amorphous In-Ga-Zn oxide (In:Ga:Zn = 1:4:1), Ga atom (bonded to 5 O; to 6 O without the defect; 3.14 Å from the defect) at interstitial H (charge +1; as a hydroxyl; nearest metals Ga at 2.3 Å, Ga at 2.4 Å, Ga at 2.7 Å, Ga at 3.0 Å and Ga at 3.0 Å) / DFT (r2SCAN) (remark: such values missed their lab check; a learned potential made the glass) / ⁷¹Ga quadrupole coupling C_Q (eQV_zz/h) 21.2 MHz / electric field gradient asymmetry parameter 0.21